{"formula": "a-B29C65N6 (at.%, 2.743 g/cm3)", "xc": "r2SCAN+rVV10", "remark": "a learned potential made the glass", "E [GPa]": 435, "mean coordination": 3.63, "mean bond length [Å]": 1.545, "energy of formation ΔE_f [eV/atom]": 0.347, "mean normal stress (positive in compression) [GPa]": 8.2}
{"formula": "a-B44N41H8C7 (2.928 g/cm3)", "xc": "r2SCAN+rVV10", "remark": "a learned potential made the glass", "E [GPa]": 450, "mean coordination": 3.62, "mean bond length [Å]": 1.529, "energy of formation ΔE_f [eV/atom]": -0.660, "mean normal stress (positive in compression) [GPa]": 13}